Si(100)-(2×1) bearing one H and one OH per dimer, with the OH groups lined up along one side of the row, etch step (*Si)2(*SiH)Si(OH) + HCl(g) → (*Si)2SiCl(OH) + *SiH2 (HCl breaking the Si-Si dimer bond), 1.18 nm² cell by ωB97M-V//r2SCAN+rVV10 with a CCSD(T) cluster correction (remark: not checked against measurements) -> adsorption energy before reaction (negative if bound) -0.42 eV, reaction energy (from the separated reactants to the product) -0.99 eV
fluorinated rutile SnO2(110), with 9.3 F per nm², ligand transfer F* + AlCl(CH3)2 → CH3* + AlFCl(CH3), which hands CH3 to a top Sn atom (originally bonded to 5 O and 1 F), 1.29 nm² cell by HSE06-D3(BJ)//r2SCAN+rVV10 (remark: not checked against measurements; its electronic state is in doubt; sensitive to the slab's thickness) -> adsorption energy before reaction (negative if bound) -1.24 eV